crystal; symmetry; functional; remark; energy relative to the composition-weighted average of Zr₄C₂SO and Hf₄C₂SO in their R3̄m forms [meV/atom]
C₂Hf₂OSZr₂; #10; OFR2; doubtful: it includes the strain energy of another functional's geometry; 2.931